Calculated properties

bare zinc-blende ZnS(110), recoil ejection of S from the surface, PKA: S with 4 S–Zn bonds to the surface, depth from topmost atom: 2.05 Å, E_PKA = 10.14 eV, direction: outward normal, cell: 1.22 nm², temperature: 0 K, one trajectory by r²SCAN molecular dynamics -> peak pull-back force F_max(S) 4.42 eV/Å, S height change z − z0 at the peak restoring force 0.80 Å, off-normal flight angle at the point of S escape 22 °, lateral kinetic energy of the S atom as it clears the surface 0.14 eV, kinetic energy Ek of the slab as the sulfur atom comes free of the surface 0.79 eV, maximum slab-atom displacement d_max as the S clears the surface 1.26 Å